compound  functional  interface energy [J/m2]
LuSi on Si(110), with segregated Te  r2SCAN meta-GGA  0.87
HfMo2 contact to Ge(001)  r2SCAN meta-GGA  0.44